At the PET-OMAD-S (machine-learned potential) level, Zr2InAl (Cmmm) shows a mean atomic volume of 20.0 Å³/atom.

At the PET-MAD-S 1.6 (machine-learned potential) level, W₄Nb₃Mo (Cm) (-0.75% biaxial strain in the (001) plane) shows a softest optical mode frequency at q = 0 (negative if unstable) of 129.6 1/cm.

At the SevenNet-0 (machine-learned potential) level, ScInW₂N₆ (Pm) (-3% biaxial strain in the (100) plane) (remark: without LO-TO splitting) shows a highest optical phonon frequency at Γ of 849 1/cm.

At the r²SCAN level, Y₂RuFeZn (Imm2) shows a mean atomic volume of 19.8 Å³/atom.

According to r²SCAN+D3(BJ)-ATM, Ta₂MoW₃ (Cmmm) has a near-Fermi-level density of states (DOS, window half-width ≈ 0.2 eV) of 0.485 states/eV per atom.

According to PBEsol+SOC, MoCoRh5In (Pmmm) has a magnetization M of 0.10 μ_B/atom.

At the r²SCAN level, Pt₄S₇Te (R3m) (on the lattice of Mo4S7Te) shows a softest optical mode frequency at q = 0 (negative if unstable) of 79.32 1/cm.

At the r²SCAN level, Ba3Cr2S6 (I4/mmm) shows a magnetization M of 0.55 μ_B/atom.